Simulation summary

Calculations on orthorhombic ordered Al0.75In0.25P0.5As0.5 (Pmm2) with r2SCAN yield a transverse wave speed cT in a polycrystalline solid of 3.422 km s⁻¹ and a Debye temperature from elastic constants of 399.2 K.